Simulation summary

r²SCAN gives white tin (Sn) a density of states within about 0.2 eV of the Fermi level of 0.438 states/eV per atom, a mean Fermi velocity of 13.31 10⁵ m/s, a Drude plasma energy (mean over directions) of 9.049 eV, a Drude plasma energy (in the basal plane) of 9.312 eV, a Drude plasma energy (along c) of 8.497 eV and a resistivity times mean free path, ρλ (mean over directions) of 8.684 10⁻¹⁶ Ω m².

Tersoff (force field) gives ordered Ge₀.₇₅Si₀.₂₅ (R3m) (-1% biaxial strain in the (0001) plane) a volume of 21.6 Å³/atom.

PBEsol gives LuScIn (P4/nmm) (on the lattice of LaScIn) a resistivity times mean free path, ρλ (along c) of 16.25 10⁻¹⁶ Ω m².

r²SCAN predicts that MgCd₂BeTe₄ (Pm) has a static dielectric constant of 9.3.

PBEsol predicts that MgCd₃S₂Se₂ (R3m) (at 6 GPa) has a lowest optical phonon at the zone centre (negative if imaginary) of 16.53 cm⁻¹.

r²SCAN gives MgCN₂ (R3̄m) (+1% biaxial strain in the (0001) plane) (remark: without LO-TO splitting) a highest zone-center phonon of 2131 cm-1.

r²SCAN predicts that In₄S₂TeSe₃ (P1) has a mean electronic relative permittivity of 6.545 and a long-wavelength refractive index (mean over directions) of 2.558.

N12 gives Be₂Si₂P₃Sb (C2) a volume of 17.6 Å³/atom.